KLaSi(CN2)4 (P2_12_12, orthorhombic) was studied in hybrid DFT (HSE06), where its calculated band gap equals 5.23 eV.
Within G0W0 with spin-orbit coupling, SrPb3S4 (R-3m, rhombohedral) is found to have a calculated band gap of 1.19 eV.
Within hybrid DFT (HSE06), Ag2GeTe3 (Imm2) is found to have a calculated band gap of 0.00 eV. Measurements on Ag2GeTe3 (phase not stated) find a band gap of 0.25 eV (thermal gap, transport).
Within r²SCAN+rVV10, TaWO5 (C2/c, monoclinic) is found to have a calculated band gap of 0.38 eV.
Within DFT (r2SCAN), Li3SbO4 (P2/c) is found to have a calculated band gap of 4.10 eV.
CdGe2O5 (P-1) was studied in hybrid DFT (HSE06), where its calculated band gap equals 3.56 eV.
Sr2SeBr2 (P-3m1) was studied in DD-RSH-CAM with spin-orbit coupling, where its calculated band gap equals 5.41 eV.
RbCuZrTe3 (Cmcm, orthorhombic) was studied in hybrid DFT (HSE06), where its calculated band gap equals 0.19 eV.